DFT results

| Crystal | Space group | Method | Remark | Formation enthalpy [eV/atom] |
|---|---|---|---|---|
| Cu2Na | Fd-3m | optB88-vdW | - | 0.1 |
| MgTiAu2 | P63/mmc | vdW-DF | doubtful: it includes the strain energy of another functional's geometry | -0.3 |
| NiRhZn4 | I4/mmm | HSE | - | -0.3 |
| Al3In2As4P | R3m | optB88-vdW | doubtful: it includes the strain energy of another functional's geometry | -0.4 |
| InCuAgSc | F-43m | r2SCAN+SOC | - | -0.3 |
| antiperovskite Mg3NAs | Pm-3m | PET-MAD-S 1.6 (machine-learned potential) | - | -0.9 |
| PbCd4TeSe4 | Cm | WC | doubtful: it includes the strain energy of another functional's geometry | -0.4 |
| RbTaF6 | Fm-3m | PET-MAD-S 1.6 (machine-learned potential) | - | -3.5 |
| AlTaMoC | P-6m2 | LAK | doubtful: it includes the strain energy of another functional's geometry | -0.4 |
| Cu2ScMg | Fm-3m | r²SCAN | - | -0.2 |
| W2Cr7V3 | Immm | BEEF-vdW | - | 0.0 |
| InAuTi4N2 | P-6m2 | r²SCAN | - | -1.2 |
| Cd6SeSTe4 | C2 | HSE | - | -0.5 |
| WNbCN | Pmma | DFT-LDA | doubtful: it includes the strain energy of another functional's geometry | -0.8 |
| BeCdSe2 | I-42d | DFT-LDA | - | -0.7 |
| RhCaN | P42/mmc | GGA-PBEsol | - | -0.7 |